Y adatom on Ir(111); r²SCAN+rVV10; closest Ir separation at the energetically most favourable adsorption site: 2.67 angstrom; Δz from the clean surface's topmost atom, at the most stable binding site: 2.15 angstrom; Bader charge at the preferred adsorption site: 1.59 e; magnitude of the adatom's Hirshfeld magnetic moment (spin only) at the lowest-energy site: 0.00 μB; relative energy of the hcp site with respect to the fcc site: -0.176 eV